Computed values

a-GaZnO (Ga:Zn = 1:2), O atom (bonded to 1 Ga and 3 Zn; 3.95 Å from the defect) at an O vacancy holding one H (charge +1; as H on metal; the missing O was bonded to 1 Ga and 3 Zn; nearest metals Zn at 1.8 Å, Zn at 1.9 Å, Zn at 2.8 Å, Ga at 3.0 Å and Zn at 3.2 Å) / r²SCAN (remark: such values missed their lab check; a learned potential made the glass; includes a lasting rearrangement of the glass) / electric quadrupole coupling constant C_Q of the O-17 nucleus: -2.92 MHz / EFG tensor asymmetry: 0.68
the reaction RhF6* → RhF5* + F* on Si-terminated MnP-type RhSi(011) (axes b < a < c) precovered with 12.6 Si per nm², 1.58 nm² cell / harmonic transition-state theory on RPBE//rev-vdW-DF2 (remark: the surface itself rearranges; the layer rearranges into a higher form than its reference, and a lower one may exist; an adsorbed state may be short-lived; it may split as it lands; the search may have missed a lower arrangement of the layer; no saddle was found on the path; may be too fast, as any rise to the separated fragments isn't counted; further bonds break past the saddle) / 200 °C forward rate constant, log10(k/s⁻¹): 12.9 / 300 °C forward rate constant, log10(k/s⁻¹): 13.0 / 400 °C forward rate constant, log10(k/s⁻¹): 13.1
alpha-cristobalite SiO2 (101) surface carrying 4.9 × 10¹⁴ single silanols/cm², band of the antisymmetric Hf-Cl stretch of Cl bonded to Hf (one mode per cell) at the reacting site after the step Mg-O-H* + HfCl4 → Mg-O-HfCl3* + HCl (earlier: MgCp2 binds at O-H and loses Cp as CpH, then H2O replaces the grafted group's Cp with OH, releasing CpH), supercell cross-section 1.6 nm² / GGA-PBEsol (remark: not checked against measurements; the product may have lower forms; less sure, as it couples to atoms that were held; rough, from few k-points) / infrared band strength per cell, summed over the two in-plane axes: 12 km/mol
rutile SnO2 (space group P42/mnm), Al on Sn's site next to Zn on Sn's site, charge -2, spin 1/2, about Cs symmetry, nucleus: Zn with 5 O at 2.04 to 2.10 Å, part of the defect, 2.35 Å from the atom with the most spin / HSE / ⁶⁷Zn quadrupolar coupling constant C_Q: 12.2 MHz / asymmetry parameter of the electric-field-gradient (EFG) tensor: 0.28 / net unpaired spin inside the atomic Voronoi polyhedron: -0.003 electrons / PAW-sphere s spin population of the atom: -0.001 electrons / p-projected spin magnetization within the atom's PAW sphere: -0.002 electrons / d-projected spin magnetization within the atom's PAW sphere: 0.001 electrons
PtAl2 (space group #225), fluorite phase, relaxed tensile test along [111], constant confining pressure of 4 GPa, σ and ε referenced to the hydrostatically compressed crystal / r²SCAN (remark: past the first instability in r2SCAN) / length of the most stretched Pt–Al bond at 15% tensile strain: 2.750 Å / length of the most stretched Pt–Al bond at 17.5% tensile strain: 2.801 Å / length of the most stretched Pt–Al bond at 20% tensile strain: 2.854 Å / length of the most stretched Pt–Al bond at 22.5% tensile strain: 2.916 Å / length of the most stretched Pt–Al bond at 25% tensile strain: 2.981 Å / length of the most stretched Pt–Al bond at 27.5% tensile strain: 3.048 Å
InAs (space group F-43m), in compression along [110], other stresses relaxed / r²SCAN (remark: not checked against measurements; in r2SCAN an instability sets in before the peak) / theoretical compressive strength at the first true-stress peak: 17.2 GPa / compressive ε_eng at σ_peak: 18 % / ideal strength to Young's modulus ratio: 0.222
otherwise H-covered Si(110), band of the Ge-Si stretch of SiH2 bonded to Cl and Ge (one mode per cell) at the reacting site before the step SiH2Cl* → SiH* + HCl(g) (at two bonded surface atoms (Ge-SiH2Cl and Ge-H)), 1.3 nm² cell / rev-vdW-DF2 / average bond length for the stretching mode: 2.405 Å
CH2* on Ru(0001) at an acac precoverage of 2.5 nm⁻², 1.59 nm² cell, acac: acetylacetonate / RPBE//rev-vdW-DF2 (remark: the same calculation in rev-vdW-DF2 missed its lab check on clean surfaces) / formation energy referenced to gas-phase CH4 and H2: 1.48 eV
amorphous In-Ga-Zn oxide (In:Ga:Zn = 1:2:1), O atom (bonded to 2 Ga and 1 Zn; 2.76 Å from the defect) at an O vacancy with one H 2.4 Å away (charge -1; as H on metal; the missing O was bonded to 3 Ga; the metals nearest to the vacant site are Ga at 1.4 Å, Zn at 2.0 Å, Ga at 2.3 Å, Zn at 3.0 Å and Ga at 3.2 Å) / LAK on r²SCAN geometries (remark: such values missed their lab check; a learned potential made the glass; metals trap two of the electrons, and in HSE06 such forms are almost never as stable as charge +1) / electric quadrupole coupling constant C_Q of the O-17 nucleus: 4.87 MHz
fluorinated monoclinic HfO2(-111), with 18.3 F per nm², ligand transfer F* + AlCl2(CH3) → Cl* + AlFCl(CH3), which hands Cl to a top Hf atom (originally bonded to 5 F and 3 O), 1.31 nm² cell / rev-vdW-DF2//r²SCAN+rVV10 (remark: r2SCAN+rVV10 missed its lab check on barriers; a higher saddle may lie on the way; a lower path may exist; other bonds change too; the barrier may be largely the molecule's release from another site; the starting site has a lower form; the surface is metastable, as it has a lower form) / activation energy from the adsorbed state: 1.49 eV / relative energy of the transition state, with the separated reactants as zero: 0.40 eV / E_a,reverse relative to an intermediate: 0.15 eV
V_O near the interface of SiO2 on Si0.75Ge0.25(001), Si0.75Ge0.25 lattice-matched in plane to Si, 0.9 Å into the Si0.75Ge0.25 from interface 1, total charge 0, reaction: Si-Si + HCl → Si-Cl + H-Si / RPBE (remark: one path at one site in one model; an end point may not be fully relaxed; more than one step, with one saddle converged; not checked against measurements) / saddle-point energy relative to the neutral site and HCl at infinite separation: 1.92 eV
CH3NCH2 adsorbed on the Al-terminated Al3Ti(110) surface pre-covered by 11.4 C nm⁻², cell cross-section 1.4 nm^2 / optB88-vdW//rev-vdW-DF2 (remark: the same calculation in rev-vdW-DF2 missed its lab check on clean surfaces; the surface itself rearranges; may include a further rebuilding of the surface) / adsorption energy, with more negative values meaning stronger binding: -2.54 eV / coverage-induced change in adsorption energy from the clean surface (positive if weaker): -1.11 eV